Computed values

## hexagonal CuAlO2(11-20) on orthorhombic ScAlN2(100) [wurtzite (11-20)]
r²SCAN+rVV10 with HSE06 band edges results
valence offset (film less substrate): 0.15 eV
conduction offset (film less substrate): -0.55 eV